{"formula": "Cs2CaV2O7", "sg": "P21/c, no. 14", "xc": "r2SCAN shifted to the HSE06 gap", "refractive index at 589 nm (perpendicular to the ab plane)": 1.80, "refractive index at 589 nm (along a)": 1.90, "refractive index at 589 nm (along b)": 1.91}
{"formula": "InGaSiF6", "sg": "P3m1, no. 156", "xc": "r²SCAN", "mean Bader basin volume (In) [Å³]": 27.6, "mean Bader basin volume (Ga) [Å³]": 22.6, "mean Bader basin volume (Si) [Å³]": 2.3, "mean Bader basin volume (F) [Å³]": 14.3}
{"formula": "Zn4(C2O4)(PO4)2·2H2O", "sg": "P21/c, no. 14", "xc": "r2SCAN+rVV10", "elastic constant (C44) [GPa]": 27.2, "elastic constant (C55) [GPa]": 24.3, "elastic constant (C66) [GPa]": 40.4, "elastic constant (C15) [GPa]": -1.0, "elastic constant (C25) [GPa]": 5.3, "elastic constant (C35) [GPa]": -15.4}
{"formula": "C7H9Cl3GaN", "sg": "P-1, no. 2", "xc": "r2SCAN+rVV10", "mean Bader charge (N) [e]": -1.41, "mean Bader charge (H) [e]": 0.07, "mean Bader charge (Ga) [e]": 1.68, "mean Bader charge (C) [e]": 0.14, "mean Bader charge (Cl) [e]": -0.62}
{"formula": "ordered Hf0.5Zr0.5TaGe", "sg": "I4mm, no. 107", "xc": "r²SCAN", "states at Fermi level with spin-orbit coupling [per eV per atom]": 0.40}
{"formula": "Rb3La2ErSe6", "sg": "C2/m, no. 12", "xc": "r2SCAN+rVV10", "electron density of states mass [m_e]": 1.4, "effective density of conduction states at 300 K [per cm³]": 4.2e+19, "distance to the next conduction band [eV]": 0.24, "hole mass [m_e]": 1.0, "hole density of states mass [m_e]": 1.8, "effective density of valence states at 300 K [per cm³]": 6.1e+19}
{"formula": "Zr2TiAuC", "sg": "P4/mmm", "xc": "r²SCAN", "field gradient Vzz (Zr) [×10²¹ V/m²]": -20.4, "field gradient's asymmetry (Zr)": 0.02, "quadrupole coupling size (Zr) [MHz]": 86.9, "highest NQR line (Zr) [MHz]": 26.1, "field gradient Vzz (Ti) [×10²¹ V/m²]": -14.1, "field gradient's asymmetry (Ti)": 0.00}
{"formula": "Hf5Ir2In4", "sg": "Pbam, no. 55", "xc": "r²SCAN", "mean Bader charge (Hf) [e]": 1.32, "mean Bader charge (Ir) [e]": -2.15, "mean Bader charge (In) [e]": -0.58}
{"formula": "Au12In5Ga2", "sg": "C2/m, no. 12", "xc": "r²SCAN", "theoretical band gap [eV]": 0.0}
{"formula": "C14H17N3O2", "sg": "C2, no. 5", "xc": "r2SCAN+rVV10", "electrons per atom (filled shells, N 2p)": 3.0, "band centre from the valence band top (filled shells, N 2p) [eV]": -5.62}
{"formula": "RaFeRuO6", "sg": "P312", "xc": "r2SCAN+U", "field gradient Vzz (Ra) [×10²¹ V/m²]": -30.9, "field gradient's asymmetry (Ra)": 0.00, "field gradient Vzz (Fe) [×10²¹ V/m²]": 3.63, "field gradient's asymmetry (Fe)": 0.00, "field gradient Vzz (Ru) [×10²¹ V/m²]": 3.99, "field gradient's asymmetry (Ru)": 0.00}
{"formula": "MgV4O8", "sg": "Pm, no. 6", "xc": "r2SCAN+U", "electron density of states mass [m_e]": 3.3, "effective density of conduction states at 300 K [per cm³]": 1.5e+20, "distance to the next conduction band of its spin [eV]": 0.29, "distance to the conduction bottom of the other spin [eV]": 1.09, "hole mass [m_e]": 3.8, "hole density of states mass [m_e]": 4.5}
{"formula": "MgHfIrPt", "sg": "F-43m, no. 216", "xc": "r²SCAN", "plasma frequency [eV]": 6.20, "rms Fermi velocity [×10⁵ m/s]": 7.66, "resistivity times mean free path [×10⁻¹⁶ Ω m²]": 10.1}
{"formula": "ScFeCoSi2", "sg": "I-4m2, no. 119", "xc": "r²SCAN", "width of hyperbolic range [eV]": 0.00, "mean interband ε2 from 800 to 2500 nm": 24}
{"formula": "Cs2Ce(PO4)2", "sg": "P-3m1", "xc": "r²SCAN", "field gradient Vzz (P) [×10²¹ V/m²]": -2.73, "field gradient's asymmetry (P)": 0.00}
{"formula": "La2CoIr", "sg": "Amm2", "xc": "r²SCAN", "states at the Fermi level per eV per atom of its element (La 5d)": 0.58, "states at the Fermi level per eV per atom of its element (La 4f)": 0.066, "states at the Fermi level per eV per atom of its element (Co 3d)": 0.61, "states at the Fermi level per eV per atom of its element (Ir 5d)": 0.25}
{"formula": "Hf5BN4", "sg": "I4/m, no. 87", "xc": "r²SCAN", "permittivity at 633 nm (ε1)": -5.4, "permittivity at 633 nm (ε2)": 4.3}
{"formula": "Ba4InSn3", "sg": "Pmm2, no. 25", "xc": "r²SCAN", "reflectance (450 nm) [%]": 43, "reflectance (550 nm) [%]": 44, "reflectance (633 nm) [%]": 43, "reflectance (650 nm) [%]": 43}
{"formula": "Ba4Mn3ThO12", "sg": "R-3m, no. 166", "xc": "r2SCAN+U", "mean Bader charge (Ba) [e]": 1.61, "mean Bader charge (Mn) [e]": 1.96, "mean Bader charge (Th) [e]": 2.68, "mean Bader charge (O) [e]": -1.25}
{"formula": "C32H20Co2N2O8", "sg": "C2/m, no. 12", "xc": "r2SCAN+rVV10", "elastic constant (C44) [GPa]": 5.1, "elastic constant (C55) [GPa]": 22.5, "elastic constant (C66) [GPa]": 4.4, "elastic constant (C15) [GPa]": -1.3, "elastic constant (C25) [GPa]": -6.4, "elastic constant (C35) [GPa]": 12.5}
{"formula": "LaC2IO6", "sg": "C2/c", "xc": "r²SCAN", "electron density of states mass [m_e]": 8.3, "effective density of conduction states at 300 K [per cm³]": 6e+20, "distance to the next conduction band [eV]": 0.06, "hole mass [m_e]": 7.9, "hole density of states mass [m_e]": 15, "effective density of valence states at 300 K [per cm³]": 1.4e+21}
{"formula": "LaMn4Am3O12", "sg": "Pm, no. 6", "xc": "r2SCAN+U", "electrons per atom (filled shells, La 5d)": 1.2, "band centre from the Fermi level (filled shells, La 5d) [eV]": -4.48, "electrons per atom (filled shells, La 4f)": 0.2, "band centre from the Fermi level (filled shells, La 4f) [eV]": -3.42, "electrons per atom (filled shells, Mn 3d)": 4.9, "band centre from the Fermi level (filled shells, Mn 3d) [eV]": -4.44}
{"formula": "CrRh6Cu", "sg": "P4/mmm, no. 123", "xc": "r²SCAN", "resistivity times mean free path along worst axis [×10⁻¹⁶ Ω m²]": 11.5}
{"formula": "K2CaP2O6", "sg": "C2/m, no. 12", "xc": "r²SCAN", "electron mass (at 13° from the normal to the bc plane) [m_e]": 0.59, "electron mass (along b) [m_e]": 0.67, "electron mass (at 13° from c) [m_e]": 1.0}